Within MACE-MPA-0 (machine-learned potential), rhombohedral SrMg₂Au₄Al (R3̄m) is found to have an elastic constant C44 of 21.94 GPa, an isotropic Poisson ratio (VRH) of 0.328, a longitudinal wave velocity of the polycrystalline aggregate of 2.940 km s⁻¹, a shear sound speed (polycrystalline) of 1.486 km s⁻¹ and a θ_D from elastic constants of 179.0 K.
trigonal Li₂BaSrBi₂ (P3̄m1) was studied in PET-OMat-S (machine-learned potential), where its elastic constant C44 equals 22.39 GPa, its isotropic Poisson ratio (VRH) equals 0.209, its longitudinal wave velocity of the polycrystalline aggregate equals 3.009 km s⁻¹, its shear sound speed (polycrystalline) equals 1.825 km s⁻¹ and its θ_D from elastic constants equals 189.4 K.
Within PET-OMat-S (machine-learned potential), rhombohedral Sc₂Au₄ZnGa (R3̄m) is found to have an elastic constant C44 of 13.41 GPa, an isotropic Poisson ratio (VRH) of 0.432, a longitudinal wave velocity of the polycrystalline aggregate of 3.282 km s⁻¹, a shear sound speed (polycrystalline) of 1.136 km s⁻¹ and a θ_D from elastic constants of 146.7 K.
trigonal Zr₃RuZn₂ (P3̄m1) was studied in MACE-MPA-0 (machine-learned potential), where its elastic constant C44 equals 35.66 GPa, its isotropic Poisson ratio (VRH) equals 0.356, its longitudinal wave velocity of the polycrystalline aggregate equals 4.936 km s⁻¹, its shear sound speed (polycrystalline) equals 2.336 km s⁻¹ and its θ_D from elastic constants equals 297.6 K.
Within PET-OMAD-S (machine-learned potential), hexagonal Ru₃Ga (P6₃/mmc) (remark: doubtful: the cell is unstable against strain in DFT) is found to have an elastic constant C44 of 78.48 GPa and an isotropic Poisson ratio (VRH) of 0.366.
tetragonal Pd₇InGe₂ (I4/mmm) was studied in PET-OMAD-S (machine-learned potential), where its elastic constant C44 equals 55.10 GPa, its isotropic Poisson ratio (VRH) equals 0.355, its longitudinal wave velocity of the polycrystalline aggregate equals 4.627 km s⁻¹, its shear sound speed (polycrystalline) equals 2.196 km s⁻¹ and its θ_D from elastic constants equals 292.9 K.
Ca3LaAl8 (R3m) was studied in MACE-MPA-0 (machine-learned potential), where its elastic constant C44 equals 41.76 GPa and its isotropic Poisson ratio (VRH) equals 0.218.
Within PBEsol, Al7P4Sb3 (R3) is found to have an elastic constant C44 of 32.95 GPa, an isotropic Poisson ratio (VRH) of 0.275, an empirical-model Hv of 5.603 GPa, a longitudinal wave velocity of the polycrystalline aggregate of 5.950 km s⁻¹, a shear sound speed (polycrystalline) of 3.315 km s⁻¹ and a θ_D from elastic constants of 381.9 K.
Within PET-OMat-S (machine-learned potential), tetragonal Sc₂FeAg (P4/mmm) is found to have an elastic constant C44 of 38.02 GPa, an isotropic Poisson ratio (VRH) of 0.307, a longitudinal wave velocity of the polycrystalline aggregate of 4.633 km s⁻¹, a shear sound speed (polycrystalline) of 2.446 km s⁻¹ and a θ_D from elastic constants of 311.8 K.
Within PET-MAD-S 1.6 (machine-learned potential), trigonal Cs₂SiH₆ (P3̄m1) (remark: doubtful: it relaxed to a cell whose proportions differ from the given one's by over 8%) is found to have an elastic constant C44 of 10.69 GPa, an isotropic Poisson ratio (VRH) of 0.219, a longitudinal wave velocity of the polycrystalline aggregate of 3.032 km s⁻¹, a shear sound speed (polycrystalline) of 1.818 km s⁻¹ and a θ_D from elastic constants of 238.3 K.
Within PET-OMat-S (machine-learned potential), rhombohedral Be₃Zn₄Te₇ (R3m) is found to have an elastic constant C44 of 23.40 GPa and an isotropic Poisson ratio (VRH) of 0.265.
cubic ScZrNi₂ (Fm3̄m) was studied in GAM, where its elastic constant C44 equals 54.98 GPa, its isotropic Poisson ratio (VRH) equals 0.306, its longitudinal wave velocity of the polycrystalline aggregate equals 5.292 km s⁻¹, its shear sound speed (polycrystalline) equals 2.796 km s⁻¹ and its θ_D from elastic constants equals 364.3 K.
SrCa3Zn2 (P4mm) was studied in PET-MAD-S 1.6 (machine-learned potential), where its elastic constant C44 equals 17.20 GPa, its isotropic Poisson ratio (VRH) equals 0.206, its longitudinal wave velocity of the polycrystalline aggregate equals 3.966 km s⁻¹, its shear sound speed (polycrystalline) equals 2.413 km s⁻¹ and its θ_D from elastic constants equals 250.0 K.
TiMo8 (I4/mmm) was studied in EAM (force field), where its elastic constant C44 equals 109.3 GPa, its isotropic Poisson ratio (VRH) equals 0.295, its longitudinal wave velocity of the polycrystalline aggregate equals 6.396 km s⁻¹, its shear sound speed (polycrystalline) equals 3.446 km s⁻¹ and its θ_D from elastic constants equals 456.6 K.
tetragonal FeIr₈ (I4/mmm) was studied in MACE-MPA-0 (machine-learned potential), where its elastic constant C44 equals 243.3 GPa, its isotropic Poisson ratio (VRH) equals 0.267, its longitudinal wave velocity of the polycrystalline aggregate equals 5.673 km s⁻¹, its shear sound speed (polycrystalline) equals 3.197 km s⁻¹ and its θ_D from elastic constants equals 437.2 K.
hexagonal BaPtZn (P6₃/mmc) was studied in PET-OMat-S (machine-learned potential), where its elastic constant C44 equals 19.30 GPa, its isotropic Poisson ratio (VRH) equals 0.360, its longitudinal wave velocity of the polycrystalline aggregate equals 2.933 km s⁻¹, its shear sound speed (polycrystalline) equals 1.371 km s⁻¹ and its θ_D from elastic constants equals 153.3 K.
Within SevenNet-0 (machine-learned potential), hexagonal MnCo₃Ni₃ (P6₃/m) is found to have an elastic constant C44 of 66.08 GPa, a maximum zone-centre vibrational frequency of the computational cell of 302.6 cm⁻¹, an isotropic Poisson ratio (VRH) of 0.315, a longitudinal wave velocity of the polycrystalline aggregate of 5.262 km s⁻¹, a shear sound speed (polycrystalline) of 2.734 km s⁻¹ and a θ_D from elastic constants of 409.3 K.
trigonal Li₂ReBr₆ (P3̄1m) was studied in rVV10 (remark: not the ground state), where its elastic constant C44 equals 3.98 GPa, its largest on-site spin moment equals 2.116 μ_B and its isotropic Poisson ratio (VRH) equals 0.290.
Within PET-OMAD-S (machine-learned potential), CaLaSe2 (I41/amd) is found to have an elastic constant C44 of 12.38 GPa, an isotropic Poisson ratio (VRH) of 0.299, a longitudinal wave velocity of the polycrystalline aggregate of 4.160 km s⁻¹, a shear sound speed (polycrystalline) of 2.226 km s⁻¹ and a θ_D from elastic constants of 248.8 K.
rhombohedral InGa₃BP₅ (R3m) was studied in PET-MAD-S 1.6+D3(BJ) (machine-learned potential), where its elastic constant C44 equals 44.44 GPa, its isotropic Poisson ratio (VRH) equals 0.263, its empirical-model Hv equals 7.543 GPa, its longitudinal wave velocity of the polycrystalline aggregate equals 6.058 km s⁻¹, its shear sound speed (polycrystalline) equals 3.436 km s⁻¹ and its θ_D from elastic constants equals 424.7 K.
tetragonal Cu₈Se (I4/mmm) was studied in PET-MAD-S 1.6 (machine-learned potential), where its elastic constant C44 equals 55.71 GPa, its isotropic Poisson ratio (VRH) equals 0.362, its longitudinal wave velocity of the polycrystalline aggregate equals 4.375 km s⁻¹, its shear sound speed (polycrystalline) equals 2.033 km s⁻¹ and its θ_D from elastic constants equals 294.7 K.
Within EAM (force field), tetragonal TaMo₈ (I4/mmm) is found to have an elastic constant C44 of 110.6 GPa, an isotropic Poisson ratio (VRH) of 0.302, a longitudinal wave velocity of the polycrystalline aggregate of 6.091 km s⁻¹, a shear sound speed (polycrystalline) of 3.243 km s⁻¹ and a θ_D from elastic constants of 429.6 K.
tetragonal SrAg₂GaGe (I4mm) was studied in MACE-MPA-0 (machine-learned potential), where its elastic constant C44 equals 27.37 GPa, its isotropic Poisson ratio (VRH) equals 0.313, its longitudinal wave velocity of the polycrystalline aggregate equals 3.599 km s⁻¹, its shear sound speed (polycrystalline) equals 1.878 km s⁻¹ and its θ_D from elastic constants equals 221.9 K.
rhombohedral Ra₂AsI (R3̄m) was studied in PET-MAD-S 1.6 (machine-learned potential), where its elastic constant C44 equals 7.20 GPa, its isotropic Poisson ratio (VRH) equals 0.319, its longitudinal wave velocity of the polycrystalline aggregate equals 2.312 km s⁻¹, its shear sound speed (polycrystalline) equals 1.192 km s⁻¹ and its θ_D from elastic constants equals 110.0 K.